Simulation summary

According to DFT-PBEsol, a neutral vacant selenium site in Sc₃Se (Pnma) (32-atom cell, Se-rich growth conditions) has a formation energy of 4.34 eV.
At the SevenNet-l3i5 (machine-learned potential) level, a neutral Cu interstitial in La6ZrO12 (R-3) (38-atom cell, from the pure elements) shows a formation energy of -1.88 eV.
At the BEEF-vdW level, a neutral lithium interstitial in VMg₃O₄ (P2/c) (32-atom supercell, referenced to the pure elements) (remark: doubtful: it includes the strain energy of another functional's geometry) shows a formation energy of 5.64 eV.
According to DFT-r2SCAN, a neutral Sn vacancy in HfRhSn (P-62c) (36-atom cell, from the pure elements) has a formation energy of 2.79 eV.